Calculated properties

Calculations on the reaction Ir(MeCp)(cod)* → Ir(cyclo[CCH2CH2CHCHCH2CH2CH])(MeCp)* + H* on Ir(211) precovered with 5.5 H per nm² (1.82 nm² cell, cod: 1,5-cyclooctadiene) with RPBE//rev-vdW-DF2 (remark: the barrier may be far too high, as the path may not begin at the reactant's lowest pose; any barrier to entering the layer is left out) yield a transition-state energy referenced to the vapour-phase reactant of 1.12 eV.
With DFT (PBEsol), we obtain for the band of the O-H stretch of OH bonded to Ga and W (one mode per cell) at the reacting site after the step O-WF5* + H2O → O-WF4(OH)* + HF (earlier: WF6 binds at O-H and loses F as HF) on a-InGaZnO4 surface at a coverage of 6.9 OH/nm² (supercell cross-section 1.2 nm²) (remark: such values missed their lab check in r2SCAN+rVV10; one small patch, and a learned potential made the glass; the product may have lower forms) a ν̃_harm of 3686 cm-1.
With binary-encounter-Bethe (BEB) theory on G0W0 levels//ωB97X-D3(BJ), we obtain for gaseous SiClBr2I (name: dibromochloroiodosilane) (remark: this method missed its lab check) a maximum of the total ionization cross section σ_ion(E) for electron collisions of 19.8 Å².
Calculations on a copper dopant on an iridium site in orthorhombic iridium monosilicide [Pnma] with r2SCAN meta-GGA (remark: not checked against measurements) yield a dissolution energy of Cu with elemental bulk Cu and Ir as reference states of 0.81 eV.
Calculations on the protonolysis reaction GeH4(g) + HN(CH3)2(g) → GeH3N(CH3)2(g) + H2(g) with transition-state theory with Eckart tunneling on CCSD(T)//ωB97X-D3(BJ) (remark: the same calculation in ωB97M-V missed its lab check on rates; its basis overbinds saddles with such heavy atoms, so the barrier is probably too low) yield a log10 of the bimolecular rate constant in cm³/(molecule·s) at 100 °C (high-pressure limit) of -38.4, a log10 of the bimolecular rate constant in cm³/(molecule·s) at 200 °C (high-pressure limit) of -33.2, a log10 of the bimolecular rate constant in cm³/(molecule·s) at 300 °C (high-pressure limit) of -29.7 and a log10 of the bimolecular rate constant in cm³/(molecule·s) at 400 °C (high-pressure limit) of -27.1.
With PBEsol + defect scattering theory, we obtain for O at a vacancy of Nb near Nb on Al's site in cubic triniobium aluminide [Pm-3n] (remark: not checked against measurements; the lattice has imaginary phonons in one or more functionals; may not be converged with the cell's size; may depend on the cell's size) a dρ_0/dc (c → 0) of 57.5 μΩ cm per at.%.
With r2SCAN+rVV10, we obtain for the reaction Ga(CH3)3(g) → Ga(CH3)2* + CH3* (dissociative adsorption; Ga(CH3)2 goes to the N rest atom and CH3 to the In adatom) at an adatom and the nearest rest atom (bare In and bare N) on clean In-adatom InN(000-1)-(2×2) surface (periodic surface cell, 1.30 nm²) a ZPE correction to the activation barrier, relative to the adsorbed state of -0.01 eV, a ZPE correction to the apparent activation barrier, measured from the separated reactants of 0.00 eV, a zero-point correction to E_ads before reaction of 0.00 eV and a ΔE_ZPE of the product state, referenced to the separated reactants of 0.02 eV.
Calculations on BN in the cubic F-43m structure with 6.25% of the N atoms replaced by O (5.3×10²¹ cm⁻³) (neutral dopants arranged periodically, fixed undoped r2SCAN cell, without spin-orbit interaction) with r2SCAN meta-GGA (remark: not checked against measurements) yield a cell volume times rms matrix element of the dopant potential between conduction states separated by 1.74 Å⁻¹ and lying 0.00 eV from the band edge of 79 eV Å³.
Calculations on t-Hf0.5Zr0.5O2:Sr (P42/nmc) with 6.25% Sr on the cation sublattice and 3.12% charge-compensating V_O on the O sublattice (lattice-matched to the polar phase's (001) plane under +2% biaxial strain, own minimum-energy orientation, cation disorder from a single Hf15Zr15Sr2O62 SQS) with r2SCAN meta-GGA (remark: not checked against measurements; the tetragonal cell is distorted, and is tetragonal only on average) yield a smallest pseudocubic lattice constant of 5.069 Å, a median of the three pseudocubic lattice parameters of 5.159 Å and a longest cell edge in the pseudocubic setting of 5.396 Å.
Calculations on Be on Si's site next to Ga on Si's site in 4H-SiC [P63mc] (4H polytype, charge 0, spin 1/2, on the hexagonal site of Si and the hexagonal site of Si, about C1 symmetry, nucleus: Si with 4 C at 1.85 to 1.91 Å, 1.85 Å from the atom with the most spin) with HSE06 hybrid DFT (remark: not fully relaxed; probably depends on the cell's size) yield a Voronoi spin population of the atom of 0.002 electrons, a Ns↑ − Ns↓ in the atom's PAW sphere of -0.002 electrons, a p-orbital spin population in the atom's PAW sphere of -0.001 electrons and a d-orbital spin population in the atom's PAW sphere of 0.005 electrons.
Calculations on the reaction Al* + 3 F* + 3 Hacnac(g) → Al vacancy + Al(acnac)3(g) + 3 HF(g) (acnac = 4-iminopent-2-en-2-olate) at a top Al atom (originally bonded to 6 F) on α-AlF3(01-12), six-coordinated site (1.92 nm^2 surface supercell) with ωB97M-V//r2SCAN+rVV10 (remark: r2SCAN+rVV10 missed its lab check on which materials etch) yield an overall ΔE per removed atom of 5.02 eV.
With HSE06 ΔSCF on r2SCAN geometries, we obtain for an O atom (of a hydroxyl; neighbours Ga at 1.91 Å (which has 4 O), Zn at 1.98 Å (4 O), Zn at 2.24 Å (5 O); H at 1.005 Å; 1.01 Å from the defect) at an O vacancy holding two H (charge +2; as one H on metal and a hydroxyl; the missing O was bonded to 3 Ga; nearest metals Ga at 1.8 Å, Ga at 1.8 Å, Ga at 2.5 Å, Ga at 3.3 Å and Ga at 3.4 Å) in amorphous gallium-zinc oxide (5:1 Ga:Zn) (remark: a learned potential made the glass; without the cell's charged background, about 0.2 eV higher per unit of positive charge) a ΔEB(O 1s) with respect to the pristine-film O average of 1.33 eV.
Calculations on an O atom (bonded to 1 In and 2 Ga; 3.93 Å from the defect) at interstitial H (charge +1; as a hydroxyl; nearest metals Zn at 2.2 Å, Zn at 2.4 Å, Ga at 2.4 Å, In at 2.7 Å and Zn at 2.8 Å) in amorphous In-Ga-Zn-O (In:Ga:Zn = 1:3:6) with r2SCAN meta-GGA (remark: not checked against measurements; a learned potential made the glass; without the cell's charged background, about 0.2 eV higher per unit of positive charge; with the core hole its sign may differ) yield an O 1s binding energy shift in the initial-state approximation, relative to the O mean in the pristine film of -0.04 eV and a ΔEB(O 1s, initial state) with respect to the same site in the defect-free cell of 0.07 eV.
Calculations on Si–Si bond cleavage in the silicon cluster model SiF3-SiF3 by HF in water (1 M etchant, 3 more waters treated explicitly, associative channel) with ωB97M-V/SMD//B3LYP-D4 (remark: this method missed its lab check) yield an electronic energy of the entrance-channel complex relative to the separated-reactant asymptote of -59.8 kJ/mol, a relative electronic energy of TS1 (Si–F formation and H transfer, separated reactants set to zero) of -57.8 kJ/mol, an electronic energy change from the separated reactants to the first intermediate (adduct) of -94.6 kJ/mol, an Eel(INT2, bond cleaved, new group on the center) − Eel(separated reactants) of -38.6 kJ/mol, a ΔEel of TS3 relative to the separated reactants, Si-O formation and a single H transfer of -37.0 kJ/mol and a ΔEel(separated reactants → product complex) of -198.8 kJ/mol.
With optB88-vdW//rev-vdW-DF2, we obtain for the transfer of one iodine atom from CH3CH2I* to the surface, leaving C2H5*, on Mo(110) initially covered with 2.3 Cp rings/nm² (cell cross-section 1.75 nm^2) (remark: the same calculation in rev-vdW-DF2 missed its lab check on clean surfaces' barriers; the clean surface's cell may differ in width) a change in apparent activation energy relative to the clean surface, both measured from the gas phase of 0.05 eV.
With r2SCAN with half a core hole, we obtain for an O atom (neighbours In at 2.09 Å (which has 6 O), In at 2.12 Å (6 O), In at 2.16 Å (6 O)) in amorphous indium-gallium oxide (2:1 In:Ga) (defect-free, melt-quenched sample 3, broadened by 1 eV, energy scale aligned to the experimental peak of ZnO) (remark: such values missed their lab check; a learned potential made the glass) a photon energy at which the O K-edge absorption cross section first reaches 0.25 Mb of 531.17 eV, an E_centroid (O K-edge XAS, 528–548 eV) of 538.39 eV, an E_peak (O K-edge XAS, peak 1 of 2) of 533.1 eV and an O K-edge photoabsorption peak location (no. 2 of 2) of 539.4 eV.
Calculations on a defect pair of a nitrogen dopant on an oxygen site and a nitrogen dopant on an oxygen site in monoclinic zirconia (charge +2, spin 1, on the O site with 3 Zr at a mean 2.09 Å and the O site with 3 Zr at a mean 2.09 Å, about C1 symmetry, nucleus: Zr with 6 O at 2.03 to 2.31 Å and 1 N at 2.35 Å, 3.13 Å from the atom with the most spin) with PBEsol on HSE06 geometries (remark: the ground state is unsure; the isotropic part is numerically unsure by about 3 MHz; the isotropic part lacks core polarization) yield an a_iso(⁹¹Zr) of -22.1 MHz.
With RPBE ΔSCF on r2SCAN+rVV10 geometries, we obtain for a Cl atom (in Cl3Si; bonded to Si, and to Pd of the surface) of reacted SiCl4 (split into Cl3Si (on Pd) and Cl (on Pd)) on adsorbate-free Pd(111) (θ = 0.95 nm⁻²) (remark: its lab check passed, but had no case like this; other products may be lower) a Cl 2p3/2 binding energy (referenced to the Fermi level, calibrated to one measured line) of 198.26 eV.
Calculations on an F atom (in C5HF6O2; bonded to C; one of 6 alike) of reacted hexafluoroacetylacetone (enol) (split into C5HF6O2 (on Hf) and H (on O)) on amine-functionalized monoclinic HfO2(001) bearing 3.8 bridging NH2 and 3.8 bridging OH groups per square nanometer (θ = 0.95 nm⁻²) with r2SCAN ΔSCF on r2SCAN+rVV10 geometries (remark: its lab check passed, but had no case like this; the surface is metastable, as it has a lower form; other products may be lower) yield a F 1s core-level binding energy (CLBE, from the surface's pre-adsorption vacuum level, aligned to one measured peak) of 692.72 eV.
Calculations on a C atom (bonded to O and 3 C; one of 4 alike) of intact adsorbed Hf(OtBu)4 on adsorbate-free Cu(111) (θ = 0.67 nm⁻²) with RPBE ΔSCF on r2SCAN+rVV10 geometries (remark: not checked against measurements; a charge-transfer final state, so the main line may lie higher) yield a core-level C 1s binding-energy shift (relative to C bonded to O and 3 C in gaseous Hf(OtBu)4, after adding the adsorbate-free surface's work function) of -0.33 eV.
With optB88-vdW//rev-vdW-DF2, we obtain for PtF6* + Zn* -> PtF5* + ZnF* on Pt (111) (remark: this method puts whole depositions too far uphill) a reaction energy with each species adsorbed separately of -1.43 eV.
Calculations on a Ga atom (bonded to 5 O; to 4 O without the defect; 3.73 Å from the defect) at an O vacancy holding one H (charge -1; as H on metal; the missing O was bonded to 3 Ga; nearest metals Ga at 1.6 Å, Ga at 1.9 Å, Ga at 2.1 Å, Ga at 3.2 Å and Ga at 3.4 Å) in am-Ga2O3 with r2SCAN meta-GGA (remark: such values missed their lab check; a learned potential made the glass; metals trap two of the electrons) yield a ⁷¹Ga quadrupole coupling C_Q (eQV_zz/h) of -32.6 MHz and a η (EFG) of 0.37.
Calculations on the band of the wag of NH2 bonded to Ru and Si (one mode per cell) at the reacting site after the step Ru(dmbd)(CO)3 → Ru(dmbd)(CO)2* + CO (dmbd = 2,3-dimethylbutadiene) on β-Si3N4(0001) with 6.0 NH2/nm² and 6.0 NH/nm² (supercell cross-section 1.5 nm²) with rev-vdW-DF2 (remark: not checked against measurements; the product may have lower forms) yield an absolute IR intensity A per cell (E-field perpendicular to the surface) of 55 km/mol.
With r2SCAN-D4/SMD//B3LYP-D4, we obtain for the hydrolysis of the Si–O bond of Si(CH3)2(OH)-OH (a low-k organosilicate cluster model) in aqueous solution (associative mechanism, in pure water, 3 extra water molecules treated explicitly) (remark: this method missed its lab check; in ωB97M-V/SMD it lies below a neighboring minimum, so is no barrier from that side) a free energy of the hydrogen-transfer transition state TS2 with respect to the isolated reactants at 25 °C of 111.3 kJ/mol and a free energy of the H-transfer transition state TS3 relative to the isolated reactants at 25 °C of 114.8 kJ/mol.